DFT results

Formula  Space group  Functional  Result
Mg3InBi  Cmcm  r²SCAN+rVV10  minimum Mg–Bi interatomic distance 3.03 Å; minimum Mg–In interatomic distance 3.06 Å
ScMn6In6  Immm  r²SCAN  Sc 3d projected DOS at the Fermi level (states/eV per Sc atom) 1.15; Mn 3d projected DOS at the Fermi level (states/eV per Mn atom) 0.50; In 5s projected DOS at the Fermi level (states/eV per In atom) 0.049; In 5p projected DOS at the Fermi level (states/eV per In atom) 0.29
SrCaAg4  Imm2  r²SCAN  density of states at the Fermi energy 0.36 per eV per atom
Au2ZrGa  Fm-3m  r²SCAN  wavelength at the reflectance minimum 410 nm; reflectance at the local minimum of the reflection spectrum 43 %
BaSc4In5  P4/mmm  r²SCAN  Ba 5p electron count per atom (filled states) 5.9; centre of gravity of the occupied Ba 5p states with respect to the Fermi energy -14.23 eV; Sc 3d electron count per atom (filled states) 1.9; centre of gravity of the occupied Sc 3d states with respect to the Fermi energy -1.65 eV; In 5s electron count per atom (filled states) 1.3; centre of gravity of the occupied In 5s states with respect to the Fermi energy -5.81 eV
Cr6C3N  R3  r²SCAN  N local moment -0.03 Bohr magnetons
ScAuAl  P-62c  r²SCAN  incompressibility 115 GPa
DyGa  Cmcm  r²SCAN  total magnetic moment without the 4f contribution 0.24 μB per formula unit; magnetisation excluding the 4f contribution 0.059 T; Fermi-level spin polarization in percent (4f moments excluded) 38